Q: What does r2SCAN+rVV10 give for Sr-substituted wurtzite ZnO (33.3% cation-site substitution) (stress-free, one quasi-random Zn32Sr16O48 cell) (remark: the same calculation in HSE06 missed its lab check)?
A: The calculated energy band gap (counting any defect levels) is 1.89 eV.

Task: estimate the r2SCAN+rVV10 result for the removal of one surface atom as PtBr2(g) on clean Pt(111) surface after uptake of 3.7 Br atoms/nm² (0.80 nm² cell) (remark: not checked against measurements; an upper bound; r2SCAN+rVV10's magnetism here may be an artefact).
Answer: energy of removal at the most favourable site found, using surface ligands where any are needed 5.87 eV

Task: estimate the HSE06 result for interstitial N in beta-Si3N4 (P63/m) (charge +2, spin 1/2, about Cs symmetry, nucleus: N with 3 Si at 1.68 to 1.76 Å, 3.35 Å from the atom with the most spin, mean of 2 alike).
Answer: ¹⁴N A-tensor eigenvalue of smallest magnitude 1.51 MHz, ¹⁴N HFC principal value A_ii (second largest in magnitude) 1.62 MHz, ¹⁴N HFC tensor principal value of greatest magnitude 5.79 MHz and core polarisation term of the ¹⁴N isotropic HFCC -1.29 MHz

Task: estimate the LC-ωPBE-D3(BJ)/SMD//B3LYP-D4 result for the aqueous cleavage of the Si-O bond of Si(OH)-O at a corner of the prism Si6O9, on the edge between its two triangles, whose other corners bear H (a cluster model of SiO2) by acid hydrolysis with H3O⁺ (3 further explicit waters, etchant at 1 mol/L, associative path) (remark: this method missed its lab check; probably too high, as the hydronium must stay beside the bond).
Answer: G_rel of the reactant complex (RC) at 25 °C, with the infinitely separated reactants set to zero 34.3 kJ/mol, ΔG_TS1 relative to the sum of the isolated reactants (Si–O bond making, T = 25 °C) 81.4 kJ/mol, free-energy difference at 25 °C (first intermediate, an adduct, minus separated reactants) 79.5 kJ/mol, Gibbs free energy of the second transition state (H transfer) relative to the separated reactants at 25 °C 96.7 kJ/mol, G(INT2, adduct) − G(separated reactants) at 25 °C 97.3 kJ/mol and Gibbs free energy of the product complex relative to the separated reactants at 25 °C 46.5 kJ/mol